Computed values

RPBE predicts that a (110)-oriented film of zinc(II) selenide (≈8-Å-thick layer) has an ionisation energy of 5.54 eV.